DFT results

Ca<sub>2</sub>Rh<sub>3</sub>As (space group R-3m) was studied in r²SCAN, where its unscreened Drude plasma energy equals 3.93 eV, its smallest principal value of unscreened ħω_p equals 3.63 eV, its lowest bulk plasmon energy equals 10.46 eV, its plasmonic quality factor −ε<sub>1</sub>/ε<sub>2</sub> at 633 nm equals 0.43, its solar energy absorption of an opaque layer equals 39 % and its fraction of daylight transmitted by a 10-nm-thick film equals 28 %.